DFT results

formula; space group; system; functional; result
Ca3AuZn3; C2/m; 197Au Mössbauer spectrum; r2SCAN meta-GGA; "QS(Au) -1.34 mm/s; gold electric field gradient (Vzz) -11.4 ×10²¹ V/m²; η of the EFG at Au 0.83"
Mg2RhIr; Cm; 193Ir Mössbauer spectrum; r2SCAN meta-GGA; "QS(Ir) -1.64 mm/s; iridium electric field gradient (Vzz) -10.5 ×10²¹ V/m²; η of the EFG at Ir 0.25"
Cu4Au; I4/m; 197Au Mössbauer effect; r2SCAN meta-GGA; "QS(Au) 0.32 mm/s; gold electric field gradient (Vzz) 2.98 ×10²¹ V/m²; η of the EFG at Au 0.00"
TaRuAu; I4mm; 197Au Mössbauer effect; r2SCAN meta-GGA; "QS(Au) -2.22 mm/s; gold electric field gradient (Vzz) -20.9 ×10²¹ V/m²; η of the EFG at Au 0.00"
NbFe2Ir; P4/mmm; 193Ir Mössbauer effect; r2SCAN meta-GGA; "QS(Ir) 0.75 mm/s; iridium electric field gradient (Vzz) 4.86 ×10²¹ V/m²; η of the EFG at Ir 0.00"
TiPdCuAu; I-4m2; 197Au Mössbauer spectrum; r2SCAN meta-GGA; "QS(Au) -1.32 mm/s; gold electric field gradient (Vzz) -12.4 ×10²¹ V/m²; η of the EFG at Au 0.00"
Ba3Pt2Au; Cmmm; 197Au Mössbauer spectrum; r2SCAN meta-GGA; "QS(Au) -0.29 mm/s; gold electric field gradient (Vzz) -2.44 ×10²¹ V/m²; η of the EFG at Au 0.87"
Sc2AuSe; R-3m; 197Au Mössbauer effect; r2SCAN meta-GGA; "QS(Au) -4.22 mm/s; gold electric field gradient (Vzz) -39.8 ×10²¹ V/m²; η of the EFG at Au 0.00"
PdCu2Au; I4/mmm; 197Au Mössbauer effect; r2SCAN meta-GGA; "QS(Au) 1.01 mm/s; gold electric field gradient (Vzz) 9.55 ×10²¹ V/m²; η of the EFG at Au 0.00"
Sr3NiAu; C2/m; 197Au Mössbauer effect; r2SCAN meta-GGA; "QS(Au) -0.62 mm/s; gold electric field gradient (Vzz) -5.75 ×10²¹ V/m²; η of the EFG at Au 0.26"
Pr2Ir2O7; Fd-3m; 193Ir Mössbauer effect; r2SCAN meta-GGA; "QS(Ir) -1.85 mm/s; iridium electric field gradient (Vzz) -12.0 ×10²¹ V/m²; η of the EFG at Ir 0.09"
SrIr2Ga2B; P4/mmm; 193Ir Mössbauer spectrum; r2SCAN meta-GGA; "QS(Ir) 3.37 mm/s; iridium electric field gradient (Vzz) 21.8 ×10²¹ V/m²; η of the EFG at Ir 0.05"